DFT results

cubic CaSiO3 perovskite [Pm-3m] was studied in r²SCAN, where its static dielectric constant equals 20. As measured, CaSiO3 (wollastonite, P-1) has a static permittivity of 6.17 (293 K).
Electrons in AgZnGaTe3 [No. 8] was studied in HSE06 + SOC, where its Seebeck coefficient at 600 K and a carrier concentration of 1e+18 cm⁻³ equals -414 uV/K, its Seebeck coefficient at 600 K and a carrier concentration of 1e+19 cm⁻³ equals -246 uV/K and its Seebeck coefficient at 600 K and a carrier concentration of 1e+20 cm⁻³ equals -129 uV/K.
Electrons in ThReB4 [No. 65] was studied in HSE06 + SOC, where its maximum PF/τ at 300 K equals 0.35 ×10¹⁰ W/(m K² s), its maximum PF/τ at 600 K equals 1.3 ×10¹⁰ W/(m K² s) and its maximum PF/τ at 900 K equals 2.2 ×10¹⁰ W/(m K² s).
CuSc5Se8 [No. 216] (at 300 K) was studied in r²SCAN, where its wavenumber below which vibrational modes carry 50% of the heat current equals 34 cm-1 and its wavenumber below which vibrational modes carry 90% of the heat current equals 93 cm-1.
Holes in ScSbSe3 [No. 11] was studied in r²SCAN + SOC (remark: The undoped crystal's own electrons and holes change the coefficient by 10 μV/K or more up to 10¹⁸ per cm³ at 900 K, and the second set's often at heavier doping and lower temperature too. Those values hang on the gap, and on giving electrons and holes the same relaxation time. r2SCAN usually makes a gap too narrow. HSE06 gives these bands a gap of 1.08 eV), where its Seebeck coefficient at 600 K and a carrier concentration of 1e+18 cm⁻³ equals 517 uV/K, its Seebeck coefficient at 600 K and a carrier concentration of 1e+19 cm⁻³ equals 323 uV/K, its Seebeck coefficient at 600 K and a carrier concentration of 1e+20 cm⁻³ equals 141 uV/K and its Seebeck coefficient at 600 K and a carrier concentration of 1e+21 cm⁻³ equals 36 uV/K.
lautite (CuAsS) [No. 62] (at 600 K) was studied in r²SCAN, where its lattice component of thermal conductivity (κl) equals 3.8 W m-1 K-1, its lattice thermal conductivity without isotope scattering equals 3.8 W m-1 K-1, its lattice thermal conductivity including grain-boundary scattering (100 nm grains) equals 2.3 W m-1 K-1, its thermal diffusivity due to phonons equals 1.8 mm²/s, its isochoric heat capacity per unit volume equals 2.10 MJ/(m³ K) and its heat-capacity-weighted anharmonic linewidth (% of frequency) equals 5.2.
Within r²SCAN, SmB3O6 [No. 15] is found to have a √⟨u²⟩ per Cartesian component for Sm at 298 K of 0.066 Å, a √⟨u²⟩ per Cartesian component for B at 298 K of 0.070 Å and a √⟨u²⟩ per Cartesian component for O at 298 K of 0.087 Å.
KNaSiF6 [Pnma] was studied in r²SCAN (remark: has imaginary modes; without LO-TO splitting), where its maximum zone-center phonon frequency (no LO-TO splitting) equals 820 cm-1.
Within r²SCAN, CaMg2CrN4 [No. 31] (remark: signs depend on the cell's orientation) is found to have a piezoelectric coefficient d15 of 1.2 pC/N, a piezoelectric coefficient d24 of 11.5 pC/N, a piezoelectric coefficient d31 of 11.1 pC/N, a piezoelectric coefficient d32 of -1.9 pC/N and a piezoelectric coefficient d33 of -11.2 pC/N.
Zn3BeS4 [R3m] was studied in r²SCAN, where its formation energy per atom equals -1.0 eV/atom.
MgRhF6 [No. 149] was studied in r²SCAN and HSE06, where its maximum squared thickness-shear coupling factor equals 4.4 %, its maximum e31,f equals 0.51 C m⁻² and its maximum energy harvesting figure of merit equals 5.5 GPa.
Within r²SCAN + SOC, electrons in anorthite (CaAl2Si2O8) [No. 2] is found to have a maximum PF/τ at 300 K of 2.9 ×10¹⁰ W/(m K² s), a maximum PF/τ at 600 K of 7.9 ×10¹⁰ W/(m K² s) and a maximum PF/τ at 900 K of 15 ×10¹⁰ W/(m K² s).